CdMgO3Zn (P21), +1.5% (001) biaxial strain by DFT (PBEsol) (remark: doubtful: it relaxed to a cell whose proportions differ from the given one's by over 8%) -> electron effective mass 0.20 m_e
GeHfO4 (P-4m2), at 4 gigapascals by DFT (LDA) -> electron effective mass 0.24 m_e
AlCuSSe (Cc) by DFT (PBEsol) -> electron effective mass 0.16 m_e
Al4AsPSb2 (P1) by DFT (LDA) -> electron effective mass 0.15 m_e
Ge4SSe2Te (Pm) by r²SCAN+rVV10 -> electron effective mass 0.35 m_e
Li4O6TaY (C2) by DFT (r2SCAN) -> electron effective mass 0.88 m_e
24R-CSi by GFN1-xTB (tight binding) -> electron effective mass 0.58 m_e [experimental value: CSi (α, wurtzite, P63mc): electron mass 0.6 m_e]
B2NP (Cm), +0.75% (001) biaxial strain by DFT (PBE) -> electron effective mass 0.47 m_e
GeO6Si2 (C222), +1% (001) biaxial strain by DFT (LDA) -> electron effective mass 0.54 m_e
Ga3Al3P2As4 (P3m1), +3.38% shear strain between [1-100] and [0001] by DFT (PBEsol) (remark: doubtful) -> electron effective mass 0.10 m_e
Cs2F6Pb (Fm-3m), at 0.5 gigapascals by DFT (r2SCAN) -> electron effective mass 1.12 m_e
MnO3Ti-I, -4.5% (0001) biaxial strain by revTPSS (remark: doubtful) -> electron effective mass 2.15 m_e